crystal, method, remark, result
amorphous Ta81Al19 oxide, r2SCAN with HSE06's shift, a learned potential made the glass, calculated Tauc-plot optical bandgap 4.66 eV; refractive index n at λ = 633 nm 2.025
amorphous Hf0.56Ta0.36Sc0.08O2.14, r2SCAN with HSE06's shift, a learned potential made the glass, calculated Tauc-plot optical bandgap 4.92 eV; refractive index n at λ = 633 nm 2.112
amorphous silicon magnesium oxynitride (Si0.93Mg0.07O0.867N0.709), r2SCAN with HSE06's shift, a learned potential made the glass, calculated Tauc-plot optical bandgap 5.50 eV; refractive index n at λ = 633 nm 1.754
amorphous TaTiZrOx (Ta:Ti:Zr = 45:29:26), r2SCAN with HSE06's shift, a learned potential made the glass, calculated Tauc-plot optical bandgap 4.43 eV; refractive index n at λ = 633 nm 2.208
amorphous Te0.61Ge0.18As0.16Sb0.05, r2SCAN with HSE06's shift, "a learned potential made the glass; this method failed a lab check: Tauc gap, between like materials", calculated Tauc-plot optical bandgap 0.621 eV
amorphous Sb0.56S0.36Ge0.08, r2SCAN with HSE06's shift, "a learned potential made the glass; this method failed a lab check: Tauc gap, between like materials", calculated Tauc-plot optical bandgap 0.527 eV
amorphous Si95Al5 oxynitride with 37% N, r2SCAN with HSE06's shift, a learned potential made the glass, calculated Tauc-plot optical bandgap 4.76 eV; refractive index n at λ = 633 nm 1.682
amorphous Si31Te69, r2SCAN with HSE06's shift, "a learned potential made the glass; this method failed a lab check: Tauc gap, between like materials", calculated Tauc-plot optical bandgap 1.17 eV